Relaxed structures from a DFT study of the reaction Ge-Ge + HF → Ge-F + H-Ge of one molecule with one Ge-Ge bond in amorphous GeSe

They can include metastable forms, forms that only their symmetry keeps from distorting, and reference structures, such as a clean host or a free molecule. Many lattices were held, and may come from another functional. Learned potentials proposed many of the starting structures, and made any amorphous part.

A cell of the film after the reaction (1 F, 52 Ge, 1 H and 52 Se atoms), relaxed in r2SCAN+rVV10:
106
Lattice="14.0916 0.0484 0.2731 0.0524 14.2498 0.4409 0.2779 0.4466 14.1601" pbc="T T T"
Se 2.866 1.511 0.233
Se 6.027 2.261 0.296
Se 13.536 0.42 0.533
Se 10.562 6.419 0.482
Ge 0.671 2.41 0.701
Ge 0.788 6.365 0.753
Ge 3.323 6.764 0.751
Se 8.598 13.656 0.984
Ge 8.041 3.409 1.224
Se 2.081 10.798 1.355
Se 11.403 3.378 1.732
Ge 8.795 1.163 2.065
Ge 3.323 8.906 2.189
Ge 4.442 1.594 2.312
Ge 8.527 11.715 2.501
Se 5.579 9.722 2.565
Se 3.651 5.235 2.745
Ge 6.009 6.384 2.712
Se 4.521 13.347 2.733
Ge 13.211 6.579 2.903
Se 12.728 8.908 2.968
Se 0.589 2.687 3.074
Ge 10.985 1.485 3.17
Se 0.788 13.173 3.286
Se 8.945 7.997 3.356
Se 7.412 4.317 3.473
Ge 11.541 4.878 3.551
Ge 13.331 0.726 3.771
Ge 6.595 12.899 3.797
Se 7.352 0.855 4.029
Se 10.425 12.523 3.973
Ge 9.307 5.778 4.133
Se 2.353 8.539 4.456
Se 0.29 5.941 4.71
Ge 5.812 9.324 4.912
Ge 3.252 6.188 5.143
Se 3.305 0.819 5.216
Se 5.788 6.844 5.179
Ge 12.149 8.945 5.296
Ge 8.31 9.276 5.321
Se 10.357 2.113 5.389
Ge 12.836 3.93 5.498
Ge 10.357 10.695 5.531
Ge 1.446 13.419 5.552
Se 13.569 0.442 6.147
Ge 3.689 9.823 6.118
Se 13.882 10.456 6.077
Se 6.29 12.228 6.127
Ge 9.168 14.113 6.138
Ge 9.121 5.815 6.578
Ge 2.012 2.422 6.731
Ge 13.149 7.201 6.91
Ge 2.61 11.901 7.132
Se 11.448 5.314 7.204
Ge 4.515 13.54 7.218
Se 8.823 8.059 7.312
Se 4.189 3.654 7.487
Se 10.604 11.664 7.734
Ge 7.756 4.069 7.828
Se 7.547 0.666 7.885
Se 4.145 8.54 8.041
Ge 2.161 7.044 8.217
Ge 12.859 10.897 8.165
Se 1.822 0.754 8.685
Se 11.245 0.449 8.899
Ge 5.174 0.331 8.963
Ge 0.953 11.354 8.987
Se 13.591 3.89 9.298
Ge 0.881 8.87 9.443
Se 12.536 8.872 9.434
Ge 9.677 3.865 9.489
Se 6.732 5.696 9.478
Ge 3.394 4.111 9.643
Ge 8.963 0.461 9.72
Se 5.308 12.107 9.834
Ge 11.7 2.564 9.919
Ge 1.412 2.745 9.861
Se 3.052 6.274 10.429
Ge 8.857 9.642 10.413
Se 10.431 5.874 10.578
Ge 8.383 7.116 10.702
H 0.264 0.644 11.039
Se 8.528 2.429 11.201
Se 4.65 2.839 11.287
Ge 6.738 4.175 11.532
Ge 0.721 11.865 11.465
F 1.345 2.493 11.627
Se 8.894 12.821 11.589
Ge 6.627 12.039 11.757
Ge 1.244 9.467 11.851
Se 6.992 9.73 12.077
Se 11.71 2.279 12.281
Se 3.583 9.502 12.329
Se 10.549 9.501 12.332
Se 2.409 13.285 12.327
Ge 13.287 0.571 12.392
Ge 12.095 7.47 12.535
Se 12.671 12.554 12.617
Se 7.631 6.661 13.053
Ge 9.585 5.033 13.442
Se 0.687 4.822 13.521
Ge 3.576 11.611 13.514
Ge 4.276 4.06 13.601
Se 5.678 12.736 13.832
Se 13.985 8.693 13.981
Ge 8.921 8.698 14.115
